- a-InGaZnO4:F_i, at a site where it rests at charge -1 as a fluoride ion, with F bonded to Ga at 1.91 Å, Zn at 2.09 Å, Fermi level at the conduction band minimum, against ½F2: HISS (remark: a learned potential made the glass; not checked against measurements; one site in one model) formation energy (charge -1) -3.92 eV